Simulation summary

Task: estimate the DFT-PBEsol result for h-BN-like AlN with 16.7% La substitution on the cation sublattice, layers constrained to be planar (ε_xx = ε_yy = -2% referred to the wurtzite phase's (0001) plane, one SQS realization, Al40La8N48) (remark: not checked against measurements).
Answer: relative energy (wurtzite film = 0) 460.5 meV per formula unit

Task: estimate the r2SCAN+rVV10 result for layered hexagonal (held flat) AlN with Sc on 16.7% of the cation sites (clamped to the wurtzite phase's (0001) plane at -3% biaxial strain, one quasi-random Al40Sc8N48 cell) (remark: not checked against measurements).
Answer: relative energy (wurtzite film = 0) 587.2 meV per formula unit

Q: What does DFT (LDA) give for h-BN-like AlN with 16.7% In substitution on the cation sublattice, layers constrained to be planar (ε_xx = ε_yy = -3% referred to the wurtzite phase's (0001) plane, one SQS realization, Al40In8N48) (remark: not checked against measurements)?
A: The relative energy (wurtzite film = 0) is 716.7 meV per formula unit.

Q: What does r2SCAN+rVV10 give for h-BN-like AlN with 33.3% Sc substitution on the cation sublattice, layers constrained to be planar (ε_xx = ε_yy = +1% referred to the wurtzite phase's (0001) plane, one SQS realization, Al32Sc16N48) (remark: not checked against measurements)?
A: The relative energy (wurtzite film = 0) is 166.8 meV per formula unit.